Calculated properties

Calculations on ordered Ga0.5Al0.5P [P-4m2, tetragonal] ((100) plane strained biaxially by -2.4%) with DFT (LDA) yield an average electron effective mass of 0.39 m0.
With DFT-PBEsol, we obtain for PbMg4SiO8 [F-43m, cubic] an average electron effective mass of 0.24 m0.
With DFT-PBEsol, we obtain for Ga2AlP3 [I-4m2] (remark: doubtful) an average electron effective mass of 0.35 m0.
Calculations on MgCdZn2Si2O8 [C2] (-1.5% biaxial strain in the (010) plane) with DFT (r2SCAN) yield an average electron effective mass of 0.37 m0.
With DFT (LDA), we obtain for Ca2H3PO6 [P-62m] (+3.6% uniaxial strain along [0001], other dimensions held) an average electron effective mass of 0.49 m0.
Calculations on ordered W0.75Mo0.25Se1.75Te0.25 [Cm, monoclinic] with GFN1-xTB (tight binding) (remark: doubtful) yield an average electron effective mass of 0.66 m0.
Calculations on HfTiS4 [P21/m] with DFT (r2SCAN) yield an average electron effective mass of 0.52 m0.
Calculations on ordered WS1.25Se0.75 [P3m1, trigonal] ((0001) plane strained biaxially by -3%) with PBE+D3(BJ) yield an average electron effective mass of 0.51 m0.
With DFT-PBE, we obtain for Pb2ZrSnO6 [P4/mmm] an average electron effective mass of 0.27 m0.
With r²SCAN+D4+SOC, we obtain for BiRb6As [P4/mmm, tetragonal] (external pressure of 4.5 GPa) an average electron effective mass of 0.16 m0.
Calculations on SnZrMg4O8 [P2/m, monoclinic] ((001) plane strained biaxially by +3%) with LAK yield an average electron effective mass of 0.41 m0.
With DFT (LDA), we obtain for SnHfO4 [I4_1md, tetragonal] (external pressure of 15 GPa) an average electron effective mass of 0.36 m0.
Calculations on Pb2HfTiO6 [P4/mmm] with DFT (LDA) (remark: doubtful) yield an average electron effective mass of 0.72 m0.
With DFT-PBEsol, we obtain for GaB2Al3N6 [P31m] an average electron effective mass of 0.44 m0.
Calculations on NbTl3Se4 [I-43m, cubic] with WC (remark: doubtful) yield an average electron effective mass of 1.25 m0.
Calculations on Al5In2As7 [I-4m2, tetragonal] with DFT-PBEsol yield an average electron effective mass of 0.08 m0.
Calculations on ordered Ba0.5Ca0.5TiO3 [P4/mmm, tetragonal] with GLLB-SC yield an average electron effective mass of 0.75 m0.
Calculations on ordered Hg0.5Zn0.5S [P3m1, trigonal] with DFT (LDA) yield an average electron effective mass of 0.06 m0.
Calculations on ordered Ge0.125Si0.875C [R3m, rhombohedral] (-3% strain along [0001], no Poisson relaxation) with GFN1-xTB (tight binding) yield an average electron effective mass of 0.60 m0.
With RPBE, we obtain for ordered Ba0.5Sr0.5HfO3 [P4/mmm, tetragonal] (constrained to the BaSrTi2O6 lattice) an average electron effective mass of 0.43 m0.
Calculations on InAlSb2 [P-4m2] (+3% shear strain between [001] and [110]) with DFT (LDA) yield an average electron effective mass of 0.04 m0.
Calculations on Cd3PbSe2Te2 [Pm, monoclinic] with DFT (LDA) yield an average electron effective mass of 0.27 m0.
With SCAN, we obtain for Al3As2Sb [P3m1, trigonal] an average electron effective mass of 0.33 m0.
With DFT (r2SCAN), we obtain for KScHf2O6 [Amm2] (at 2.5 GPa) (remark: doubtful) an average electron effective mass of 2.68 m0.